First-principles data

[DFT-r2SCAN] Ta6CN2(11-21) surface (space group P-31m, #162): work function = 4.30 eV
[r²SCAN+rVV10] Na6BiS2(01-12) surface (space group P-3m1, #164): work function = 2.54 eV